Calculated properties

Calculations on Zr2PtGa2 in P4/mbm with optB88-vdW yield a N(E) within ~0.4 eV of EF of 0.440 states/eV per atom.
Calculations on MnP-type iridium monosilicide(110) in Pnma, no. 62 (film thickness 9.8 Å) with vdW-DF-cx yield a N(E) within ~0.2 eV of EF of 0.395 states/eV per atom.
Calculations on orthorhombic PdSn with PET-MAD-S 1.6 (machine-learned potential) yield an E_f of -0.50 eV atom⁻¹.
Calculations on a neutral gold-site vacancy (next to 2 Ag and 6 In) in AgAu₂In₂ in Pmmn, no. 59 (30-atom cell, chemical potentials of the pure elements) with PET-OMat-S (machine-learned potential) yield an energy of formation of 0.94 eV.